Computed values

RbMnS2 (I-4m2), on the lattice of RbMnSe2
functional: HSE06
theoretical band gap: 0.0 eV

BaYSe$_{2}$H (P4/mmm)
functional: PBEsol
remark: without LO-TO splitting
highest zone-center phonon frequency: 1369 cm⁻¹